First-principles data

SnSi7C8 [P3m1], +2.4% biaxial strain in the (0001) plane, other dimensions held by PET-MAD-S 1.6 (machine-learned potential) -> E_strain 20.30 meV/atom, mean biaxial stress (tension positive) 11.76 GPa
wurtzite GaAs [P63mc], +3.6% uniaxial strain along [0001] by MACE-MPA-0 (machine-learned potential) -> E_strain 11.17 meV/atom, tension-positive uniaxial stress 4.071 GPa
InSc₂N₃ [C2/m], applied [010]–[001] shear of +3.6% by PET-OMat-S (machine-learned potential) -> E_strain 5.630 meV/atom, shearing stress (τ) 4.109 GPa
L12 Ni3Fe [Pm-3m], -4.5% biaxial strain in the (001) plane by DFT-LDA (remark: doubtful: it includes the strain energy of another functional's geometry) -> E_strain -8.224 meV/atom
ordered HgSe₀.₄Te₀.₆ [R3m], under biaxial strain of +2% in the (001) plane by Stillinger-Weber (force field) -> E_strain 5.678 meV/atom, mean biaxial stress (tension positive) 1.430 GPa
zinc-blende Si₀.₅Ge₀.₅, (001) biaxial strain, ε_∥ = +1%, ε_⊥ = 0 by DFT (PBE) -> E_strain 2.358 meV/atom, mean biaxial stress (tension positive) 1.678 GPa
Fe2CoNi [P4mm], +0.75% uniaxial strain along [100] by DFT (PBEsol) (remark: doubtful) -> E_strain 0.167 meV/atom
L11 PtCu [R-3m], -1% biaxial strain in the (0001) plane by PET-OMAD-S (machine-learned potential) -> E_strain 3.418 meV/atom, mean biaxial stress (tension positive) -4.202 GPa
Al₄PtCoCu₂ [Cmmm], under biaxial strain of -1% in the (100) plane by MACE-MPA-0 (machine-learned potential) (remark: doubtful: it relaxed to a cell whose proportions differ from the given one's by over 8%) -> E_strain 0.653 meV/atom, mean biaxial stress (tension positive) -0.815 GPa
Ge₅Si₇ [Cm], under biaxial strain of -1% in the (001) plane by Tersoff (force field) -> E_strain 2.165 meV/atom, mean biaxial stress (tension positive) -1.638 GPa
SnTiSr₂O₆ [I4/m], ε_[001] = -0.75%, uniaxial by DFT-LDA -> E_strain 0.605 meV/atom, tension-positive uniaxial stress -2.128 GPa
ZrSi₄GeN₈ [I-4], under biaxial strain of +1.6% in the (001) plane by DFT (PBE) -> E_strain 4.073 meV/atom, mean biaxial stress (tension positive) 3.757 GPa
Ga2PSb [P-4m2], +3% biaxial strain in the (001) plane by PET-OMAD-S (machine-learned potential) -> E_strain 12.31 meV/atom, mean biaxial stress (tension positive) 2.560 GPa
Ta2NbSi6 [C222], +1.2% uniaxial strain along [010] by PET-MAD-S 1.6 (machine-learned potential) -> E_strain 1.858 meV/atom, tension-positive uniaxial stress 3.512 GPa
BaSr2Ti3O9 [P4/mmm], +0.8% biaxial strain in the (001) plane by DFT (PBEsol) -> E_strain 1.665 meV/atom, mean biaxial stress (tension positive) 2.922 GPa
PbCsBrCl₂ [P4/mmm], ε_[001] = +0.75%, uniaxial by DFT (PBE) -> E_strain 0.233 meV/atom, tension-positive uniaxial stress 0.309 GPa, directionally averaged hole effective mass (harmonic mean) 0.196 m0